DFT results

| Compound | Space group | System | Functional | Remark | Isotropic HFCC of ²⁹Si [MHz] | ²⁹Si anisotropic HFCC A_aniso (A∥ = A_iso + 2A_aniso) [MHz] |
|---|---|---|---|---|---|---|
| 3C-SiC | F4̄3m, No. 216 | Au_Si defect, 3C polytype, charge 0, spin 3/2, about Td symmetry, nucleus: Si with 4 C at 1.89 Å, 4.36 Å from the atom with the most spin, mean of 6 alike | DD-PBE0 on HSE06 geometries | the isotropic part lacks core polarization | 0.37 | -0.11 |